At the r2SCAN+rVV10 level, the band of the antisymmetric C-H stretch of CH3 bonded to Al (4 modes per cell) at the reacting site after the step O-SiMe3* + AlMe3 → O-AlMe2* + SiMe4 (earlier: SiMe3(NMe2) binds at O-H and loses NMe2 as HNMe2) on hydroxylated α-Al₂O₃(0001) with a bridging OH density of 15.3 nm⁻² (1.4 nm² supercell) (remark: not checked against measurements; the product may have lower forms) shows an integrated IR absorption intensity per cell, polarised along the surface normal of 33 km/mol.
According to r2SCAN molecular dynamics, a primary Ga recoil in GaN (space group P6₃mc, hexagonal) (wurtzite phase, recoil atom with 4 N bonds, 192-atom simulation cell, 0 K, recoil direction [-0.52 1 -0.48 0.13] at 41° to a bonded neighbour, trajectory missing the Ga atom 3.2 Å ahead by 0.5 Å, one trajectory, 46.9 eV recoil) has a PKA displacement at t = 5.93 fs of 0.67 Å, a PKA displacement at t = 7.94 fs of 0.88 Å, a PKA displacement at t = 12.11 fs of 1.30 Å, a PKA displacement at t = 17.77 fs of 1.81 Å, a PKA displacement at t = 26.19 fs of 2.29 Å and a PKA displacement at t = 39.23 fs of 2.65 Å.
At the rev-vdW-DF2 level, subsurface interstitial F under the Ru(10-10) surface (1.4 F atoms/nm², most stable site 2.15 to 4.3 Å deep) shows a F local vibrational mode (LVM) frequency, lowest of three, host frozen of 290 cm-1, a middle of the three vibrational frequencies of F (host atoms fixed) of 423 cm-1 and a F vib. freq. (fixed host, max. of 3 modes) of 518 cm-1.
According to G0W0@ωB97X-D3(BJ)//ωB97X-D3(BJ), gaseous SeH(OEt) (name: ethoxohydridoselenium) has a binding energy of the occupied level numbered 7 from the HOMO, degenerate sets counted once of 14.6 eV and a binding energy of the occupied level numbered 8 from the HOMO, degenerate sets counted once of 16.5 eV.